Calculated properties

zinc-blende gallium antimonide [F-43m], S incorporated on the Sb sublattice by DD-RSH-CAM (remark: an unsure finite-size correction; not converged with the cell's size; this method missed its lab check on levels) → 0–0 transition energy for hole capture starting from charge state 0 0.77 eV, lattice reorganization energy λ (h⁺ capture, initial q = 0) 0.08 eV, vertical emission energy for radiative hole capture by the 0 state 0.69 eV, luminescence band width at room temperature for capture of a hole by the defect with charge 0 0.15 eV
B-Ta2O5 [C2/c], interstitial Al by r²SCAN with HSE06 band edges + a polaron self-interaction correction (remark: a lower state may be missing) → 0–0 transition energy for hole capture starting from charge state +2 4.03 eV, lattice reorganization energy λ (h⁺ capture, initial q = +2) 0.82 eV, mean energy of the phonons coupled to hole capture by a centre of charge +2 83 meV, lower limit on the Huang–Rhys factor for hole capture by a center of charge +2 9.9, classical barrier for nonradiative hole capture in charge state +2 3.15 eV, luminescence band width at room temperature for capture of a hole by the defect with charge +2 0.64 eV
YAG garnet, B incorporated on the O sublattice by DD-RSH-CAM → 0–0 transition energy for hole capture starting from charge state +2 5.36 eV, lattice reorganization energy λ (h⁺ capture, initial q = +2) 1.87 eV, vertical emission energy for radiative hole capture by the +2 state 3.49 eV, luminescence band width at room temperature for capture of a hole by the defect with charge +2 0.98 eV
2H-molybdenum diselenide, Al in an interstitial position by DFT-HSE06 (remark: a lower state may be missing; this method missed its lab check on levels) → zero-phonon line (ZPL) for electron capture at q = +2 1.04 eV, dFC (electron capture, initial charge state +2) 0.03 eV, vertical emission energy for radiative electron capture by the +2 state 1.00 eV, emission linewidth at room temperature for electron capture by the +2 charge state 0.10 eV
indium gallium zinc oxide [R3m], K incorporated on the In sublattice by DD-RSH-CAM → zero-phonon line (ZPL) for electron capture at q = -1 2.06 eV, dFC (electron capture, initial charge state -1) 1.21 eV, ⟨ħω⟩ (e⁻ capture, initial q = -1) 43 meV, lower bound on the Huang–Rhys factor S for electron capture in charge state -1 28.4, classical barrier for nonradiative electron capture in the -1 charge state 0.15 eV, vertical emission energy for radiative electron capture by the -1 state 0.86 eV
cubic strontium titanate, Cu incorporated on the Ti sublattice by DFT-HSE06 (remark: this method missed its lab check on levels) → zero-phonon line (ZPL) for electron capture at q = -1 2.17 eV, dFC (electron capture, initial charge state -1) 0.98 eV, ⟨ħω⟩ (e⁻ capture, initial q = -1) 85 meV, lower bound on the Huang–Rhys factor S for electron capture in charge state -1 11.5, classical barrier for nonradiative electron capture in the -1 charge state 0.36 eV, vertical emission energy for radiative electron capture by the -1 state 1.19 eV
Al7BN8 [Cm], Ru incorporated on the B sublattice, an ordered alloy by r²SCAN with HSE06 band edges → zero-phonon line (ZPL) for electron capture at q = +1 2.66 eV, dFC (electron capture, initial charge state +1) 0.74 eV, ⟨ħω⟩ (e⁻ capture, initial q = +1) 87 meV, lower bound on the Huang–Rhys factor S for electron capture in charge state +1 8.5, classical barrier for nonradiative electron capture in the +1 charge state 1.25 eV, emission linewidth at room temperature for electron capture by the +1 charge state 0.62 eV
alpha-quartz silica, Cd incorporated on the Si sublattice by DFT-HSE06 → zero-phonon line (ZPL) for electron capture at q = -1 4.60 eV, dFC (electron capture, initial charge state -1) 0.93 eV, ⟨ħω⟩ (e⁻ capture, initial q = -1) 98 meV, classical barrier for nonradiative electron capture in the -1 charge state 3.62 eV, vertical emission energy for radiative electron capture by the -1 state 3.67 eV, emission linewidth at room temperature for electron capture by the -1 charge state 0.73 eV
zirconia [Pca2_1], N incorporated on the O sublattice, on the 4a site with 3 Zr + 1 O neighbours at a mean 2.23 Å by DFT-HSE06 (remark: a charge may not be stable; not checked against measurements) → zero-phonon line (ZPL) for electron capture at q = 0 3.36 eV, dFC (electron capture, initial charge state 0) 1.21 eV, ⟨ħω⟩ (e⁻ capture, initial q = 0) 55 meV, lower bound on the Huang–Rhys factor S for electron capture in charge state 0 22.0, classical barrier for nonradiative electron capture in the 0 charge state 0.95 eV, vertical emission energy for radiative electron capture by the 0 state 2.15 eV
hexagonal cadmium sulfide, Sb incorporated on the Cd sublattice by r²SCAN+rVV10 with HSE06 band edges → zero-phonon line (ZPL) for electron capture at q = +2 1.83 eV, dFC (electron capture, initial charge state +2) 0.39 eV, ⟨ħω⟩ (e⁻ capture, initial q = +2) 36 meV, lower bound on the Huang–Rhys factor S for electron capture in charge state +2 10.9, classical barrier for nonradiative electron capture in the +2 charge state 1.34 eV, emission linewidth at room temperature for electron capture by the +2 charge state 0.36 eV
zinc-blende InP [F-43m], interstitial Pd by DD-RSH-CAM (remark: a lower state may be missing; this method missed its lab check on levels) → zero-phonon line (ZPL) for electron capture at q = +1 1.27 eV, dFC (electron capture, initial charge state +1) 0.17 eV, ⟨ħω⟩ (e⁻ capture, initial q = +1) 26 meV, lower bound on the Huang–Rhys factor S for electron capture in charge state +1 6.5, classical barrier for nonradiative electron capture in the +1 charge state 1.75 eV, vertical emission energy for radiative electron capture by the +1 state 1.10 eV
ferroelectric lithium niobate, S incorporated on the O sublattice by r²SCAN with HSE06 band edges → zero-phonon line (ZPL) for electron capture at q = +1 2.79 eV, dFC (electron capture, initial charge state +1) 0.99 eV, ⟨ħω⟩ (e⁻ capture, initial q = +1) 57 meV, lower bound on the Huang–Rhys factor S for electron capture in charge state +1 17.4, classical barrier for nonradiative electron capture in the +1 charge state 0.81 eV, emission linewidth at room temperature for electron capture by the +1 charge state 0.63 eV
zinc-blende aluminum antimonide, Co in an interstitial position by r²SCAN+rVV10 with HSE06 band edges (remark: a lower state may be missing) → 0–0 transition energy for hole capture starting from charge state 0 1.21 eV, lattice reorganization energy λ (h⁺ capture, initial q = 0) 0.08 eV, luminescence band width at room temperature for capture of a hole by the defect with charge 0 0.16 eV
ordered Ge0.25Si0.75 [P-4m2], Na incorporated on the Si sublattice, an ordered alloy, on the 2g site with 2 Si + 2 Ge neighbours at a mean 2.38 Å by r²SCAN with HSE06 band edges (remark: this method missed its lab check on levels) → zero-phonon line (ZPL) for electron capture at q = +1 0.65 eV, dFC (electron capture, initial charge state +1) 0.15 eV, ⟨ħω⟩ (e⁻ capture, initial q = +1) 24 meV, lower bound on the Huang–Rhys factor S for electron capture in charge state +1 6.3, classical barrier for nonradiative electron capture in the +1 charge state 0.39 eV, emission linewidth at room temperature for electron capture by the +1 charge state 0.22 eV
diamond-cubic Ge [Fd-3m], I on Ge's site by DD-RSH-CAM (remark: an unsure finite-size correction; this method missed its lab check on levels) → 0–0 transition energy for hole capture starting from charge state 0 0.50 eV
2H-molybdenum disulfide, Si incorporated on the S sublattice by r²SCAN+rVV10 with HSE06 band edges → 0–0 transition energy for hole capture starting from charge state -2 1.14 eV, lattice reorganization energy λ (h⁺ capture, initial q = -2) 0.14 eV, mean energy of the phonons coupled to hole capture by a centre of charge -2 39 meV, lower limit on the Huang–Rhys factor for hole capture by a center of charge -2 3.5, classical barrier for nonradiative hole capture in charge state -2 1.82 eV, luminescence band width at room temperature for capture of a hole by the defect with charge -2 0.22 eV
ordered Sc0.125Al0.875N [Cm], W incorporated on the Sc sublattice, an ordered alloy by DFT-HSE06 → zero-phonon line (ZPL) for electron capture at q = +2 2.81 eV, dFC (electron capture, initial charge state +2) 0.76 eV, ⟨ħω⟩ (e⁻ capture, initial q = +2) 94 meV, lower bound on the Huang–Rhys factor S for electron capture in charge state +2 8.1, classical barrier for nonradiative electron capture in the +2 charge state 1.37 eV, vertical emission energy for radiative electron capture by the +2 state 2.05 eV
ordered Hf0.5Zr0.5O2 [P-1], Ti incorporated on the Hf sublattice, an ordered alloy by r²SCAN with HSE06 band edges (remark: this method missed its lab check on levels) → 0–0 transition energy for hole capture starting from charge state -1 3.99 eV, lattice reorganization energy λ (h⁺ capture, initial q = -1) 0.88 eV, mean energy of the phonons coupled to hole capture by a centre of charge -1 73 meV, lower limit on the Huang–Rhys factor for hole capture by a center of charge -1 11.9, classical barrier for nonradiative hole capture in charge state -1 2.77 eV, luminescence band width at room temperature for capture of a hole by the defect with charge -1 0.63 eV
α-tin monoxide [P4/nmm], Ta incorporated on the Sn sublattice by DD-RSH-CAM (remark: an unsure finite-size correction; a charge may not be stable; this method missed its lab check on levels) → zero-phonon line (ZPL) for electron capture at q = +2 0.32 eV, dFC (electron capture, initial charge state +2) 0.27 eV, ⟨ħω⟩ (e⁻ capture, initial q = +2) 47 meV, lower bound on the Huang–Rhys factor S for electron capture in charge state +2 5.8, classical barrier for nonradiative electron capture in the +2 charge state 0.00 eV
ordered Ga0.125Al0.875N [Cm], Cd incorporated on the Ga sublattice, an ordered alloy by DFT-HSE06 (remark: a lower state may be missing; not checked against measurements) → zero-phonon line (ZPL) for electron capture at q = 0 4.27 eV, dFC (electron capture, initial charge state 0) 0.56 eV, ⟨ħω⟩ (e⁻ capture, initial q = 0) 76 meV, lower bound on the Huang–Rhys factor S for electron capture in charge state 0 7.4, classical barrier for nonradiative electron capture in the 0 charge state 6.14 eV, vertical emission energy for radiative electron capture by the 0 state 3.71 eV
zinc-blende boron phosphide, Ta incorporated on the B sublattice by DD-RSH-CAM (remark: a charge may not be stable) → zero-phonon line (ZPL) for electron capture at q = +1 1.23 eV
silicon carbodiimide nitride [Aea2], P incorporated on the C sublattice by r²SCAN with HSE06 band edges + a polaron self-interaction correction (remark: this method missed its lab check on levels) → zero-phonon line (ZPL) for electron capture at q = 0 2.86 eV, dFC (electron capture, initial charge state 0) 0.80 eV, ⟨ħω⟩ (e⁻ capture, initial q = 0) 96 meV, lower bound on the Huang–Rhys factor S for electron capture in charge state 0 8.4, classical barrier for nonradiative electron capture in the 0 charge state 1.31 eV, emission linewidth at room temperature for electron capture by the 0 charge state 0.67 eV
4H-silicon carbide, La incorporated on the Si sublattice, on the 2a site with 4 C neighbours at a mean 1.88 Å by DD-RSH-CAM (remark: this method missed its lab check on levels) → zero-phonon line (ZPL) for electron capture at q = 0 2.11 eV, dFC (electron capture, initial charge state 0) 0.46 eV, ⟨ħω⟩ (e⁻ capture, initial q = 0) 69 meV, lower bound on the Huang–Rhys factor S for electron capture in charge state 0 6.7, classical barrier for nonradiative electron capture in the 0 charge state 1.46 eV, vertical emission energy for radiative electron capture by the 0 state 1.65 eV
bixbyite indium oxide, Ru incorporated on the In sublattice, on the 8a site with 6 O neighbours at a mean 2.18 Å by r²SCAN with HSE06 band edges → 0–0 transition energy for hole capture starting from charge state +1 1.68 eV, lattice reorganization energy λ (h⁺ capture, initial q = +1) 0.54 eV, mean energy of the phonons coupled to hole capture by a centre of charge +1 64 meV, lower limit on the Huang–Rhys factor for hole capture by a center of charge +1 8.5, classical barrier for nonradiative hole capture in charge state +1 0.60 eV, luminescence band width at room temperature for capture of a hole by the defect with charge +1 0.48 eV